First-principles data

crystal  symmetry  functional  result
Sr7CaPt2O12  R32  r²SCAN  mh (∥ ab) 3.0 m₀; hole effective mass along the c axis 1.8 m₀
Mn2IBr3  P-3m1  r2SCAN+U+rVV10  mh (∥ ab) 1.2 m₀
BaAsSe2  C2  r2SCAN+rVV10  effective hole mass mh along the reciprocal axis a* 0.47 m₀; hole effective mass along the b axis 1.2 m₀; hole effective mass along the c axis 2.5 m₀
C15H16O4  P21  r2SCAN+rVV10  mh* along a 0.99 m₀; hole effective mass along the b axis 43 m₀
CsLiBaF4  Cmcm  r²SCAN  hole effective mass along the c axis 1.3 m₀; mh* along a 2.0 m₀; hole effective mass along the b axis 16 m₀
chloroaniline  P21/c  r2SCAN+rVV10  effective hole mass mh along the reciprocal axis a* 2.0 m₀; hole effective mass along the c axis 22 m₀; hole effective mass along the b axis 24 m₀
C8H11ClCoN3O5P  C2/m  r2SCAN+rVV10  hole effective mass along the b axis 9.8 m₀; mh* along a 33 m₀
C5H6Cl2HgI2N2  P-1  r2SCAN+rVV10  hole effective mass at 16 degrees from the crystallographic a direction 2.0 m₀; hole effective mass mh* at 18° from the b* axis 5.1 m₀; effective mass of holes at 11° to the c-axis 11 m₀
CaZn2IrO6  C2/c  r²SCAN  hole effective mass at 21° from [101] 1.2 m₀; hole effective mass at 9° from [10−1] 2.8 m₀; hole effective mass along the b axis 6.3 m₀
TeSe2  R-3m  r2SCAN+rVV10  mh (∥ ab) 0.65 m₀; hole effective mass along the c axis 0.52 m₀
C6H6N2O3  P-1  r2SCAN+rVV10  mh at 21° to the (001) plane normal 9.8 m₀; hole effective mass mh* at 14° from the b* axis 25 m₀; hole effective mass at 17 degrees from the crystallographic a direction 41 m₀
Rb2Y2PtO6  C2/m  r²SCAN  hole effective mass at 6° from [10−1] 4.3 m₀; hole effective mass along the b axis 7.4 m₀; hole effective mass at 4° from [101] 12 m₀
Mg2Al2Se4S  P-3m1  r2SCAN+rVV10  mh (∥ ab) 1.1 m₀
YAuOTe  Cmme  r²SCAN  mh* along a 0.22 m₀; hole effective mass along the b axis 0.38 m₀; hole effective mass along the c axis 1.9 m₀
CsRbK2Sb2O5  Cm  r²SCAN  hole effective mass at 13° from [10−1] 2.2 m₀; mh at 21° to the (001) plane normal 4.0 m₀; hole effective mass along the b axis 15 m₀
HgWCl4  P-1  r2SCAN+U+rVV10  hole effective mass at 10° from [111] 1.8 m₀; hole effective mass at 8° from [01−1] 4.0 m₀; effective mass of holes at 26° to the bc-plane normal 21 m₀